[GGA-PBEsol] palladium gold tin antimonide PdAuSnSb, film, in (11-20) orientation,, with a thickness of about 8 Å: a-axis lattice constant = 5.538 angstrom, length of lattice vector b = 7.302 angstrom, mean NN distance = 2.696 angstrom, thickness between the outermost atoms = 6.370 angstrom
[r2SCAN+rVV10] magnesium lead selenide MgPbSe2 [No. 160], (11-20) slab, film thickness 6.0 Å: ionization potential (IP) = 5.23 eV
[PET-OMat-S (machine-learned potential)] ScTlGeCl6 [No. 149] (remark: without LO-TO splitting): highest phonon wavenumber at q = 0 (without LO–TO splitting) = 279 cm-1
[HSE] (100) GaAlNAs surface [No. 31], film thickness 6.9 Å (remark: doubtful: it includes the strain energy of another functional's geometry): surface formation energy = 0.65 J/m2
[r2SCAN+rVV10] tantalum molybdenum chromium nitride TaMo2CrN2 [No. 99], oxygen replacing nitrogen (next to 4 Cr, 1 Mo and 1 Ta), 1-in-8 replacement: substitution energy E_sub = -1.69 eV
[r2SCAN+D3(BJ)] hafnium tin selenide HfSnSe4 [No. 11]: volume per atom = 25.9 Å^3/atom
[r²SCAN] Ag-Cu compound Ag4Cu5 [No. 2], (001) slab, film thickness 5.8 Å: surface formation energy = 1.16 J/m2
[r2SCAN+rVV10] Ta2Cr [I4/mmm], (001) surface, 19.3 Å film: vacuum work function = 4.31 eV
[r²SCAN] Rb3RhH6 [Fm-3m], Ba substituting for Rb (6-fold site), 1 in 12: maximum site-projected spin moment = 0.102 μB
[SOGGA] CaSn2Te3 [P-3m1], (11-20) surface, 8.9 Å film: ionization potential (IP) = 4.45 eV
[r²SCAN] stishovite (silicon(IV) oxide) [No. 136], hydrogen replacing oxygen, dopant: H, 25%: unit cell dimension c = 2.677 angstrom, change in cell volume per atom = 11.79 %
[HSE] Ta-Pd compound Ta2Pd [No. 129], neutral boron interstitial, 24-site supercell, μ_Ta at the Ta-rich limit (remark: doubtful: it includes the strain energy of another functional's geometry): defect formation energy = 0.34 eV